Computed values

When diffusion of the interstitial N along the Σ5 (210)[001] symmetric tilt grain boundary in L12 Al3Sc is calculated with DFT (r2SCAN) (remark: not checked against measurements), the segregation energy from the same defect in bulk Al3Sc (negative if bound) is -0.75 eV.
We ran DFT (r2SCAN) on diffusion of the Sc vacancy along the coincidence interface of Al3Sc(111) with Si-terminated 3C-SiC(111) (matched at 4:13 surface cells, rotated by 13.9°, SiC strained by 4.1% and 4.1%) (remark: this method missed its lab check; an idealized interface) and found that its segregation energy from the same defect in bulk Al3Sc (negative if bound) is -0.58 eV.
We ran DFT (PBEsol) on diffusion of the interstitial O along the coincidence interface of Al3Sc(111) with O-terminated α-quartz SiO2(0001) (matched at 3:4 surface cells, rotated by 30°, SiO2 strained by 1.7% and 1.7%) (remark: the same calculation in r2SCAN missed its lab check; an idealized interface; a lower structure may exist) and found that its segregation energy from the same defect in bulk Al3Sc (negative if bound) is -1.93 eV.